H2 dissociation (H2* → 2 H*) on Mo(110) with 2.7 preadsorbed CH2CHCH2 per nm², A = 1.12 nm²; rev-vdW-DF2 (remark: not checked against measurements); energy of reaction with all species adsorbed separately: -1.01 eV
an O vacancy in amorphous In-Ga oxide (In:Ga = 1:1), 180-atom sample no. 2, Fermi level at the conduction band minimum, against ½O2; r2SCAN meta-GGA (remark: a learned potential made the glass; not checked against measurements); formation energy of the energetically most favourable site, charge 0: 2.75 eV
dissociation of adsorbed CHCHCO into adsorbed CCHCO and H on Ru(0001); rev-vdW-DF2 (remark: this method missed its lab check); energy barrier for the surface reaction from the adsorbed initial state: 0.37 eV
interstitial H near SiO2 on Si-strained Si0.75Ge0.25(110), 0.6 Å into the Si0.75Ge0.25 from interface 2, bonded to 1 O at charge +1, bonded to 1 Si at charge -1, Fermi level at the VBM of Si0.75Ge0.25, against H2 molecules; HISS (remark: one site in one model; not checked against measurements); E^f (q = 0): 1.55 eV; E^f (q = -1): 2.14 eV
(0001) face of beta-Si3N4 carrying 6.0 NH2 sites and 6.0 NH sites per nm², band of the rock of NH2 bonded to two Si (one mode per cell) at the reacting site after the step N-MoCl4* + NH3 → N-MoCl3(NH2)* + HCl (earlier: MoCl5 binds at N-H and loses Cl as HCl; one surface proton had also moved), simulation cell of 1.5 nm²; rev-vdW-DF2 (remark: such values missed their lab check in r2SCAN+rVV10; the product may have lower forms; less sure, as it couples to atoms that were held); ν̃_harm: 770 cm^-1
TaHCp2 adsorbed on Si-terminated TaSi2(10-12); rev-vdW-DF2; adsorbate net charge from Bader charge analysis: 0.25 e; ΔΦ upon adsorption (1 adsorbate per 2.04 nm²): -1.02 eV; highest harmonic wavenumber of the adsorbate: 3163 cm^-1
orthorhombic rhodium monosilicide (#62), one O atom captured by the Rh monovacancy, oxygen with 3 Si in its first coordination shell; r2SCAN meta-GGA; minimum O-Si distance: 1.74 Å; O–vacancy distance (vacancy on the nearest ideal Rh site): 1.20 Å
In-Ga-Zn oxide (amorphous, 2:1:2 metal atomic ratio), O atom (bonded to 1 In, 1 Ga and 2 Zn; 2.90 Å from the defect) (the lower in coupling of 2 such) at an O vacancy (charge 0; the missing O was bonded to 1 In, 1 Ga and 1 Zn; nearest metals Ga at 1.5 Å, Zn at 1.6 Å, In at 2.2 Å, Zn at 3.3 Å and Zn at 3.4 Å); LAK on r²SCAN geometries (remark: such values missed their lab check; a learned potential made the glass); ¹⁷O NMR quadrupolar coupling parameter C_Q: 1.92 MHz